First-principles data

[r²SCAN] a-In–Ga–Zn–O with cation ratio In:Ga:Zn = 1:3:6, O atom (bonded to 1 Ga and 3 Zn; 3.28 Å from the defect) at an O vacancy holding one H (charge -1; as H on metal; the missing O was bonded to 2 Ga and 2 Zn; nearest metals Zn at 1.8 Å, Zn at 2.2 Å, Ga at 2.7 Å, Ga at 3.1 Å and Ga at 3.4 Å) (remark: not checked against measurements; a learned potential made the glass; it may ionize in a larger cell; metals trap two of the electrons, and in HSE06 such forms are almost never as stable as charge +1; without the cell's charged background, about 0.2 eV higher per unit of positive charge; with the core hole its sign may differ): O 1s binding energy shift without final-state effects, relative to the O average in the defect-free film = 0.19 eV, defect-induced initial-state shift in the O 1s binding energy of the same atom = 0.08 eV
[r²SCAN] a-In–Ga–Zn–O with cation ratio In:Ga:Zn = 10:1:1, O atom (bonded to 4 In; 3.18 Å from the defect) at an O vacancy with one H 2.1 Å away (charge -1; as H on metal; the missing O was bonded to 3 In and 1 Zn; the metals nearest to the vacant site are In at 1.6 Å, In at 1.8 Å, Zn at 2.4 Å, In at 2.8 Å and In at 3.5 Å) (remark: not checked against measurements; a learned potential made the glass; it may ionize in a larger cell; metals trap two of the electrons, and in HSE06 such forms are almost never as stable as charge +1; without the cell's charged background, about 0.2 eV higher per unit of positive charge; with the core hole its sign may differ): O 1s binding energy shift without final-state effects, relative to the O average in the defect-free film = 0.12 eV, defect-induced initial-state shift in the O 1s binding energy of the same atom = 0.07 eV
[r²SCAN] amorphous In-Ga-Zn oxide (In:Ga:Zn = 1:1:4), O atom (bonded to 1 In, 1 Ga and 2 Zn; to 1 Ga and 2 Zn without the defect; 3.33 Å from the defect) at interstitial H (charge -1; as a hydroxyl; nearest metals Zn at 2.4 Å, Ga at 2.6 Å, Zn at 2.6 Å, Ga at 2.7 Å and Zn at 2.8 Å) (remark: not checked against measurements; a learned potential made the glass; the structure isn't a minimum in HSE06; it may ionize in a larger cell; metals trap two of the electrons, and in HSE06 such forms are almost never as stable as charge +1; includes a lasting rearrangement of the glass; without the cell's charged background, about 0.2 eV higher per unit of positive charge; with the core hole its sign may differ): O 1s binding energy shift without final-state effects, relative to the O average in the defect-free film = -0.36 eV, defect-induced initial-state shift in the O 1s binding energy of the same atom = 0.12 eV
[r²SCAN] a-In–Ga–Zn–O with cation ratio In:Ga:Zn = 2:3:1, O atom (bonded to 1 In and 2 Ga; 3.38 Å from the defect) at interstitial H (charge -1; as a hydroxyl; nearest metals Ga at 2.3 Å, In at 2.7 Å, In at 2.8 Å, In at 3.1 Å and Ga at 3.2 Å) (remark: not checked against measurements; a learned potential made the glass; it may ionize in a larger cell; metals trap two of the electrons, and in HSE06 such forms are almost never as stable as charge +1; without the cell's charged background, about 0.2 eV higher per unit of positive charge; with the core hole its sign may differ): O 1s binding energy shift without final-state effects, relative to the O average in the defect-free film = -0.54 eV, defect-induced initial-state shift in the O 1s binding energy of the same atom = -0.01 eV